DFT results

Q: What does HSEsol give for tungsten diphosphide (space group C2/m) (uniaxially strained by +1.5% along [100])?
A: The density of states within about 0.2 eV of the Fermi level is 0.166 states/eV per atom, the energy relative to the unstrained cell is 4.352 meV/atom and the uniaxial stress, positive in tension is 6.448 GPa.

Q: What does PBEsol give for L21 MnRh₂Ge?
A: The density of states within about 0.2 eV of the Fermi level is 0.533 states/eV per atom, the mean Fermi velocity is 3.822 10⁵ m/s, the spin polarisation near the Fermi level is 4.30 % and the largest spin moment on one atom is 3.681 μB.

Task: estimate the r2SCAN result for Ti₃Ru₃BP₂ (space group P-62m).
Answer: density of states within about 0.2 eV of the Fermi level 0.629 states/eV per atom

Task: estimate the LDA result for W3As4 (space group I4/mmm).
Answer: density of states within about 0.2 eV of the Fermi level 0.550 states/eV per atom

Task: estimate the r2SCAN result for MnCoNi4 (space group Pmm2).
Answer: density of states within about 0.2 eV of the Fermi level 0.808 states/eV per atom, spin polarisation near the Fermi level -62.34 % and largest spin moment on one atom 3.651 μB

Task: estimate the AM05 result for ScHfCu₄ (space group P4/mmm) (lattice fixed to that of ScHfAu₄).
Answer: density of states within about 0.2 eV of the Fermi level 0.460 states/eV per atom

Task: estimate the rev-vdW-DF2 result for ordered Ta₀.₂Nb₀.₈ (space group I4/mmm).
Answer: density of states within about 0.2 eV of the Fermi level 1.479 states/eV per atom

Task: estimate the r²SCAN+SOC result for Hf2AlSi2 (space group Immm) (+1.6% biaxial strain in the (010) plane, other dimensions held).
Answer: density of states within about 0.2 eV of the Fermi level 0.398 states/eV per atom, energy relative to the unstrained cell 9.417 meV/atom and mean in-plane stress, positive in tension 5.455 GPa